Calculated properties

When tetragonal CuZn2GaS4 in I-4 is calculated with HISS, the theoretical smallest direct gap is 3.144 eV. When rhombohedral In2Ga3P4Sb in R3m ((0001) plane strained biaxially by +1.6%) is calculated with DFT-HSE06, the theoretical smallest direct gap is 0.330 eV, the energy relative to the unstrained structure is 5.795 meV per atom and the average in-plane normal stress (+ tensile, − compressive) is 2.346 GPa. When orthorhombic SrPbHf2O6 in Imm2 is calculated with DFT-HSE06, the theoretical smallest direct gap is 4.859 eV. We ran DSH on YScO2S in P4mm and found that its theoretical smallest direct gap is 5.308 eV.